{"formula": "Ta3Cu2", "sg": "I4/mmm", "xc": "PET-OMAD-S (machine-learned potential)", "bulk modulus [GPa]": 178}
{"formula": "Nb5Mo4Fe", "sg": "P4/mmm", "xc": "DFT-PBEsol", "bulk modulus [GPa]": 227}
{"formula": "La2Y3", "sg": "R-3m", "xc": "DFT-PBEsol", "bulk modulus [GPa]": 37}
{"formula": "TiNb2Mo3", "sg": "P4/mmm", "xc": "DFT-PBEsol", "bulk modulus [GPa]": 214}
{"formula": "GaAlSeS", "sg": "P3m1", "xc": "PET-OMAD-S+D3(BJ) (machine-learned potential)", "bulk modulus [GPa]": 41}
{"formula": "InSbSSe2", "sg": "P3m1", "xc": "rVV10", "bulk modulus [GPa]": 38}
{"formula": "Hf4MoWSi4", "sg": "P4/m", "xc": "PET-OMat-S (machine-learned potential)", "bulk modulus [GPa]": 173}
{"formula": "Mg3BN3", "sg": "P6_3/m", "xc": "DFT-PBEsol", "bulk modulus [GPa]": 139}
{"formula": "SrCaAuP", "sg": "Cm", "xc": "DFT-r2SCAN", "bulk modulus [GPa]": 34}
{"formula": "In3Ga2Te5", "sg": "C2/m", "xc": "MACE-MPA-0 (machine-learned potential)", "bulk modulus [GPa]": 39}
{"formula": "LiTlZnSe2", "sg": "C2/m", "xc": "MACE-MPA-0 (machine-learned potential)", "bulk modulus [GPa]": 21}
{"formula": "Ag8Sb", "sg": "I4/mmm", "xc": "MACE-MPA-0 (machine-learned potential)", "bulk modulus [GPa]": 74}
{"formula": "InNO2", "sg": "P3_121", "xc": "DFT-PBEsol", "bulk modulus [GPa]": 23}
{"formula": "CdHg4SeS4", "sg": "P1", "xc": "Stillinger-Weber (force field)", "bulk modulus [GPa]": 64}
{"formula": "AuCu3In", "sg": "Imma", "xc": "DFT-PBEsol", "bulk modulus [GPa]": 139}
{"formula": "Ta6W5Co", "sg": "Immm", "xc": "EAM (force field)", "bulk modulus [GPa]": 217}
{"formula": "Sc2Mn3Ge", "sg": "P6_3/mmc", "xc": "DFT-PBEsol", "bulk modulus [GPa]": 165}
{"formula": "Al5PSb4", "sg": "R3m", "xc": "PET-OMAD-S+D3(BJ) (machine-learned potential)", "bulk modulus [GPa]": 59}
{"formula": "ScZrZn2", "sg": "Cmcm", "xc": "PET-OMAD-S (machine-learned potential)", "bulk modulus [GPa]": 93}
{"formula": "LaZnGe", "sg": "Cmcm", "xc": "PET-OMAD-S (machine-learned potential)", "bulk modulus [GPa]": 73}
{"formula": "YFeGe2", "sg": "R-3m", "xc": "MACE-MPA-0 (machine-learned potential)", "remark": "not the ground state", "bulk modulus [GPa]": 98}
{"formula": "Ag2CO3", "sg": "P2_1/m", "xc": "DFT-r2SCAN", "bulk modulus [GPa]": 67}
{"formula": "AgAl6", "sg": "I4/mmm", "xc": "MACE-MPA-0 (machine-learned potential)", "bulk modulus [GPa]": 85}
{"formula": "Pd3NiZn2", "sg": "Cmmm", "xc": "PET-OMat-S (machine-learned potential)", "bulk modulus [GPa]": 151}
{"formula": "Sr2Ag2ZrSe2S3", "sg": "C2/m", "xc": "SevenNet-0+D3(BJ) (machine-learned potential)", "bulk modulus [GPa]": 60}
{"formula": "CaGa2SnO6", "sg": "R-3", "xc": "HISS", "bulk modulus [GPa]": 128}
{"formula": "PbSn3Te4", "sg": "Cmmm", "xc": "PET-OMAD-S (machine-learned potential)", "bulk modulus [GPa]": 45}
{"formula": "Zr8CN2", "sg": "C2/m", "xc": "DFT-PBEsol", "bulk modulus [GPa]": 141}
{"formula": "Si2Ge", "sg": "P4_32_12", "xc": "Tersoff (force field)", "bulk modulus [GPa]": 37}
{"formula": "Ca2PdCuAl4", "sg": "Amm2", "xc": "MACE-MPA-0 (machine-learned potential)", "bulk modulus [GPa]": 57}
{"formula": "Sr2AuAl", "sg": "R3m", "xc": "PET-MAD-S 1.6 (machine-learned potential)", "bulk modulus [GPa]": 33}
{"formula": "InAl4As3Sb2", "sg": "Imm2", "xc": "DFT-PBEsol", "bulk modulus [GPa]": 61}